compound; space group; system; functional; remark; result
unfunctionalized Cu2O(111); -; ordered monolayer of the thiol C7H8S (R-SH → RS* + H*, R = benzyl, H* on a surface anion); r2SCAN+rVV10 on rev-vdW-DF2 geometries; "not checked against measurements; a non-stoichiometric surface may be more stable; a small difference, which magnifies errors; at one density or more, the molecules pull a cation off the surface, and may etch it; at one density or more, includes a rearrangement of the surface"; ΔE per added molecule (3.23 → 4.84 molecules/nm², ΔE < 0 favorable) -1.9 eV
gold dialuminide; Fm-3m; decohesion between adjacent (100) planes, fluorite-type structure, cut between atomic planes 1.50 Å apart, with Al outermost on one side and Au on the other; r2SCAN; not checked against measurements; "Griffith work of fracture after relaxation in a 1×1 in-plane cell (both fracture surfaces together) 3.35 J m⁻²; rigid W_sep (both faces together, unrelaxed) 3.45 J m⁻²; σ_max of the rigid traction–separation curve 20.4 GPa; critical opening δc at peak cohesive stress 0.7 Å; rigid decohesion energy per bond crossing the cleavage plane 0.65 eV"
Gd-doped tetragonal (P42/nmc) Hf0.5Zr0.5O2 with Gd on 6.25% of cation sites and compensating vacancies on 1.56% of O sites; -; clamped to the polar phase's (111) plane at +3% biaxial strain, in its own lowest orientation, one quasi-random Hf15Zr15Gd2O63 cell; LDA; "not checked against measurements; the tetragonal cell is distorted, and is tetragonal only on average"; mean electronic dielectric constant 5.25
Ag_4 cluster adsorbed on Ru(0001); -; unreacted with the surface; r2SCAN+rVV10; "this method missed its lab check; the program warned about an electronic state"; energy of the heaped or upright form less the flat-lying form 0.95 eV
gas-phase ion-pair formation e⁻ + toluene → CH2Ph⁺ + H⁻ + e⁻; -; -; r2SCAN-D4//ωB97X-D3(BJ); not checked against measurements; 0 K thermochemical threshold energy 10.25 eV
germanium; -; substitutional zirconium; r2SCAN with HSE06 band edges; "a further charge may be stable; this method missed its lab check"; sole stable charge state 0.00 e
a 3-atom Ag cluster on Co(0001); -; lowest flat-lying form; RPBE; -; "shortest Ag-Ag distance in the cluster 2.92 Å; nearest-neighbor distance to a surface Co atom 2.63 Å; overall charge state of the cluster from Bader charge analysis -0.08 e; μ_spin(cluster), Hirshfeld 0.0 Bohr magnetons; cluster/support interaction energy with the isolated cluster kept at its adsorbed geometry (positive for attraction) 3.92 eV"
6-cation-layer brookite TiO2(001) slab in vacuum; -; indexed on a 9.2 × 5.4 × 5.1 Å cell, with 1 × (O replaced by 2 F) on each face per 50 Å² cell; r2SCAN+rVV10; not checked against measurements; "average nearest-neighbour bond length in cation plane 1 counted inwards from the surface (mean of upper and lower faces) 1.875 Å; average nearest-neighbour bond length in cation plane 2 counted inwards from the surface (mean of upper and lower faces) 1.936 Å; average nearest-neighbour bond length in cation plane 3 counted inwards from the surface (mean of upper and lower faces) 1.942 Å"
bare TiSi2(001) in the C54 phase; -; "reaction MoO2Cl2 → MoO2Cl* + Cl* at a full inhibitor layer of acetic acid (bound by AcOH → C2H3O2* + H*; 3.2 per nm²), less one molecule per cell,, 1.57 nm² cell, gas at 10 Pa"; transition-state theory on r2SCAN+rVV10; "not checked against measurements; the slab has a lower form; with estimated vibrations"; "base-10 logarithm of the Arrhenius A factor for reaction from the adsorbed precursor state in s⁻¹ at 400 °C 13.2; log10 k_fwd (k_fwd in s⁻¹, adsorbed reactant) at 400 °C 12.7"
the reaction Rh(CH2CHCH2)3* → Rh(CH2CHCH2)2(CH2CHCH)* + H* on Al/Rh-terminated RhAl(110); -; -; harmonic transition-state theory on optB88-vdW//rev-vdW-DF2; "the same calculation in rev-vdW-DF2 missed its lab check on barriers; the barrier may be too low, as DFT didn't follow the whole path"; "log10 of the forward rate constant in s⁻¹ at 200 °C 7.6; log10 of the forward rate constant in s⁻¹ at 300 °C 8.5; log10 of the forward rate constant in s⁻¹ at 400 °C 9.2; common logarithm of the rate constant of the back reaction in s⁻¹ per site, at 300 °C and unit coverages -4.0; common logarithm of the reaction probability per molecule striking the surface from the gas at 300 °C -2.0"
am-SiO2 with a surface OH concentration of 4.1 per nm²; -; "Cl atom (in Cl3Ta; bonded to Ta; accepting an H bond from O; Cl-Ta 2.33 Å; one of 2 alike) of the adsorbed product of the step O-H* + O-TaCl4* → (O)2TaCl3* + HCl (earlier: TaCl5 binds at O-H and loses Cl as HCl), coverage 0.69 per nm²"; HSE06 ΔSCF on r2SCAN+rVV10 geometries; "its lab check passed, but had no case like this; one small patch, and a learned potential made the glass; the surface is metastable, as it has a lower form; the product may have lower forms"; binding energy Eb of the chlorine 2p3/2 level with respect to the vacuum level of the surface without adsorbates (calibrated to one measured line) 205.56 eV
gas-phase dissociative electron attachment e⁻ + Ge(NHMe)(NEtMe) → Ge(NEtMe) + NHMe⁻; -; -; r2SCAN-D4//ωB97X-D3(BJ); not checked against measurements; 0 K thermochemical threshold energy 2.83 eV
formation of PtH(CH3)Cl2(CO) from PtCl2(CO) and CH4 by gas-phase oxidative addition; -; -; ωB97X-D3(BJ); a species has a lower, rearranged form; Hirshfeld atomic charge q(Pt) in the product 0.46 e
a-InGaZnO (In:Ga:Zn = 1:2:1); -; O atom (bonded to 1 Ga and 2 Zn at 1.84 to 1.95 Å), defect-free, quenched sample 1; HSE06 on r2SCAN geometries; "such values missed their lab check; a learned potential made the glass"; ¹⁷O quadrupole coupling constant (C_Q) 5.89 MHz
Ce-doped polar orthorhombic HfO2 (Pca2₁) with Ce on 6.25% of cation sites; -; clamped to the polar phase's (001) plane at +2% biaxial strain, in its own lowest orientation, one quasi-random Hf30Ce2O64 cell; HSE06 on r2SCAN+rVV10 geometries; not checked against measurements; "highest occupied state relative to that of the polar Pca2_1 film (anion alignment) -0.01 eV; ΔE_CBM vs polar Pca21 film (anion alignment) 0.06 eV"
gaseous Si(SiCl3); -; name: (trichlorosilyl)silicon; ωB97M-V without VV10//ωB97X-D3(BJ); not checked against measurements; electronic contribution to the mean static polarizability 15.5 Å³
gas-phase reaction Al(CH3CH(CH2)CH3)2Br → AlH(CH3CH(CH2)CH3)Br + CH3C(CH2)CH3; -; -; transition-state theory on ωB97M(2)//PBE0-D3(BJ) with Lindemann falloff; the same calculation in ωB97M-V missed its lab check on main-group rates; log10(k/s⁻¹) at 300 °C and 100 Pa N2 2.1
one Sb atom on free-standing monolayer 1T-ZrS2 with two S vacancies, one in each face and as close as they can be; -; where it lands; r2SCAN+rVV10; this method missed its lab check; out-of-plane distance from the centre plane of the sheet 1.92 Å
intermediate complex in the ligand exchange AlF3 + AlH3 → AlHF2 + AlH2F in the gas phase; -; singlet, with both the old and the new bonds; PBE0-D3(BJ)//ωB97X-D3(BJ); not checked against measurements; H(298 K) − ΣH(free reactants, 298 K) -164.8 kJ mol⁻¹
one Ti atom on free-standing pristine monolayer 1H-MoS2, at 2% biaxial tension; -; where it lands; r2SCAN+rVV10; this method missed its lab check; out-of-plane distance from the centre plane of the sheet 2.95 Å
monoclinic hafnium(IV) oxide; -; silicon substitutional on hafnium, charge -1, spin 1/2, about C1 symmetry, nucleus: O with 1 Si at 1.67 Å and 2 Hf at 2.11 to 2.19 Å, 1.67 Å from the atom with the most spin; HSE06; -; "isotropic ¹⁷O hyperfine constant A_iso -63.6 MHz; ¹⁷O axial hyperfine parameter b with A∥ = a + 2b -8.64 MHz; ¹⁷O quadrupole coupling constant -3.36 MHz; asymmetry parameter of the electric-field-gradient (EFG) tensor 0.57; N↑ − N↓ in the atom's Voronoi cell 0.053 electrons; s-orbital spin population in the atom's PAW sphere 0.007 electrons"
deprotonation of [SnCl2(OH)2(H2O)2] to [SnCl2(OH)3(H2O)]⁻ and H⁺ in aqueous solution; -; -; r2SCAN-D4/SMD//B3LYP-D4 with 12 explicit outer waters; "the same calculation in ωB97M-V/SMD missed its lab check; the method's mean absolute error on like measurements is 2.6 log units"; acid dissociation constant (pKa) at 25 °C 0.6
bilayer SnSe2 in antiparallel alignment as it slides from the AbC AcB to the AbC BaC configuration; -; under a vertical pressure of 2 GPa, sites lettered from the bottom, anions in capitals; optB86b-vdW; not checked against measurements; "unit-cell parameter frozen at the single-layer value 3.831 Å; change in the electrostatic potential discontinuity, top-side minus bottom-side vacuum -87.7 mV; switchable P_2D (half the absolute change in vertical dipole per area) 0.388 pC/m; monolayer 2D elastic constant C11 62.9 N/m; monolayer 2D elastic constant C12 15.0 N/m"
β-Si3N4; P63/m; C on N's site next to P on Si's site, charge +1, spin 1/2, on the N site with 3 Si at a mean 1.73 Å, about Cs symmetry, nucleus: P with 3 N at 1.66 Å and 1 C at 1.74 Å, part of the defect, 1.74 Å from the atom with the most spin; r2SCAN on HSE06 geometries; the isotropic part lacks core polarization; "isotropic ³¹P hyperfine coupling constant -82.3 MHz; dipolar ³¹P hyperfine coupling T (A∥ = A_iso + 2T) 4.94 MHz"